compound  space group  system  theory  remark  result
inverse spinel Ga$_2$MgO$_4$  Imma  excess electron self-trapped as a small polaron  r2SCAN meta-GGA  no self-trapped carrier was found  stabilisation energy of the self-trapped state 0.00 eV
wurtzite BeSe  -  self-trapped hole polaron  r2SCAN meta-GGA  no self-trapped carrier was found  stabilisation energy of the self-trapped state 0.00 eV
O$_8$V$_2$W  Cm  excess electron self-trapped as a small polaron  r2SCAN meta-GGA  -  stabilisation energy of the self-trapped state 0.15 eV; energy level below the conduction band minimum 0.70 eV; lattice distortion energy 0.55 eV
Ga2Si2O7  P21/c  self-trapped hole  r2SCAN meta-GGA  -  stabilisation energy of the self-trapped state 1.10 eV; level position above the VBM 2.64 eV; lattice distortion energy 1.54 eV
Ba$_2$LaO$_6$Ta  C2/m  self-trapped hole polaron  r2SCAN meta-GGA  -  stabilisation energy of the self-trapped state 0.68 eV; level position above the VBM 2.08 eV; lattice distortion energy 1.40 eV
ScF3  Pm-3m  self-trapped hole  r2SCAN meta-GGA  -  stabilisation energy of the self-trapped state 1.77 eV; level position above the VBM 4.16 eV; lattice distortion energy 2.39 eV; hopping barrier 0.16 eV
CuLaSe$_2$  P2$_1$/c  excess electron self-trapped as a small polaron  r2SCAN meta-GGA  no self-trapped carrier was found  stabilisation energy of the self-trapped state 0.00 eV
Bi$_4$S$_3$Se$_3$  Pmc2$_1$  self-trapped hole polaron  r²SCAN+rVV10  no self-trapped carrier was found  stabilisation energy of the self-trapped state 0.00 eV
H$_6$Na$_2$Pt  Fm$\bar{3}$m  self-trapped hole polaron  r2SCAN meta-GGA  -  stabilisation energy of the self-trapped state 1.07 eV; level position above the VBM 2.80 eV; lattice distortion energy 1.73 eV
CdMgTe$_2$  Cm  excess electron self-trapped as a small polaron  r²SCAN+rVV10  no self-trapped carrier was found  stabilisation energy of the self-trapped state 0.00 eV
AlO$_6$ScTe  P$\bar{3}$1c  excess electron self-trapped as a small polaron  r2SCAN meta-GGA  -  stabilisation energy of the self-trapped state 0.85 eV; energy level below the conduction band minimum 2.24 eV; lattice distortion energy 1.39 eV; hopping barrier 0.54 eV
Ba$_2$P$_2$S$_6$  P2$_1$/c  self-trapped hole polaron  r²SCAN+rVV10  -  stabilisation energy of the self-trapped state 0.21 eV; level position above the VBM 0.91 eV; lattice distortion energy 0.70 eV
CaAl2O4  P21/m  self-trapped electron  r2SCAN meta-GGA  -  stabilisation energy of the self-trapped state 0.47 eV; energy level below the conduction band minimum 1.54 eV; lattice distortion energy 1.07 eV
GaGeTe  R$\bar{3}$m  self-trapped hole polaron  r²SCAN+rVV10  no self-trapped carrier was found  stabilisation energy of the self-trapped state 0.00 eV
Mg$_2$Mo$_3$O$_8$  P6$_3$mc  self-trapped hole polaron  r2SCAN meta-GGA  -  stabilisation energy of the self-trapped state 0.61 eV; level position above the VBM 1.34 eV; lattice distortion energy 0.73 eV; hopping barrier 0.24 eV
Cu2InAlTe4  I-4  self-trapped hole  r²SCAN+rVV10  no self-trapped carrier was found  stabilisation energy of the self-trapped state 0.00 eV